DFT results

With optB88-vdW, we obtain for cubic niobium monocarbide (+2.25% uniaxial strain along [111], other dimensions held) an average DOS within approximately ±0.2 eV of the Fermi level of 0.391 states/eV per atom, a mean magnitude of the group velocity on the Fermi surface of 7.621 10⁵ m/s, an energy relative to the unstrained structure of 8.820 meV per atom and a uniaxial stress σ (positive in tension) of 10.95 GPa.
Calculations on IrRhZnGa (F-43m) (+3% biaxial strain in the (110) plane, other dimensions held) with r2SCAN meta-GGA yield an average DOS within approximately ±0.2 eV of the Fermi level of 0.258 states/eV per atom, a mean magnitude of the group velocity on the Fermi surface of 8.859 10⁵ m/s, an energy relative to the unstrained structure of 35.61 meV per atom and a half-trace of the in-plane stress tensor (compression negative) of 12.96 GPa.
With HSE06 hybrid DFT, we obtain for LaYPt2 (Amm2) an average DOS within approximately ±0.2 eV of the Fermi level of 0.556 states/eV per atom and a mean magnitude of the group velocity on the Fermi surface of 5.448 10⁵ m/s.
With r2SCAN meta-GGA, we obtain for chromium monophosphide (Cmcm) an average DOS within approximately ±0.2 eV of the Fermi level of 0.845 states/eV per atom and a mean magnitude of the group velocity on the Fermi surface of 2.666 10⁵ m/s.
With BLYP, we obtain for PdAu5 (Cmmm) an average DOS within approximately ±0.2 eV of the Fermi level of 0.311 states/eV per atom.
Calculations on MnAl2 (P4/mmm) (on the lattice of MnGa2) with rSCAN yield an average DOS within approximately ±0.2 eV of the Fermi level of 0.414 states/eV per atom, a mean magnitude of the group velocity on the Fermi surface of 5.279 10⁵ m/s, a spin polarization P close to the Fermi level of -21.74 % and a maximum spin magnetic moment on a single atom of 2.168 μ_B.
With HISS+SOC, we obtain for TiRu2 (Fd-3m) an average DOS within approximately ±0.2 eV of the Fermi level of 0.787 states/eV per atom, a Hill shear modulus of 34.89 GPa, a Young's modulus (Voigt–Reuss–Hill average) of 100.2 GPa, a single-crystal elastic constant C11 of 298.3 GPa, a single-crystal elastic constant C12 of 245.5 GPa and a single-crystal elastic constant C44 of 42.05 GPa.
Calculations on ScPd2In2 (P-3m1) with HSE06 hybrid DFT yield an average DOS within approximately ±0.2 eV of the Fermi level of 0.287 states/eV per atom, a Hill shear modulus of 40.88 GPa, a Young's modulus (Voigt–Reuss–Hill average) of 108.5 GPa, a single-crystal elastic constant C11 of 151.3 GPa, a single-crystal elastic constant C12 of 69.05 GPa and a single-crystal elastic constant C13 of 73.03 GPa.
Calculations on 1T-vanadium diselenide (+1.6% biaxial strain in the (0001) plane, other dimensions held) with r2SCAN+D3(BJ)+SOC yield an average DOS within approximately ±0.2 eV of the Fermi level of 0.541 states/eV per atom, a maximum spin magnetic moment on a single atom of 1.360 μ_B and a maximum magnitude of the site-projected orbital moment of 0.027 μ_B.
Calculations on WV3C4 (P-6m2) with AM05 yield an average DOS within approximately ±0.2 eV of the Fermi level of 0.908 states/eV per atom.
With HSEsol, we obtain for PtNiGeSi (Pmm2) (at 5 GPa) an average DOS within approximately ±0.2 eV of the Fermi level of 0.166 states/eV per atom and a mean magnitude of the group velocity on the Fermi surface of 8.004 10⁵ m/s.
With r2SCAN meta-GGA, we obtain for WMoVCrC2 (P4mm) (on the lattice of NbMoVCrC2) an average DOS within approximately ±0.2 eV of the Fermi level of 0.510 states/eV per atom.